Crystal; Case; Method; Remark; Electrostatic potential step ΔV (upper minus lower vacuum) [V]
1L InTe (GaSe type) on polar 1L Ga2Se3 (α-In2Se3 type); √3×√3 on 2×2 cells, rotated by 30°, the polar layer strained to fit, the polar layer's dipole towards GaSe-type InTe, which lies on its fourfold side; optB86b-vdW; not checked against measurements; 1.123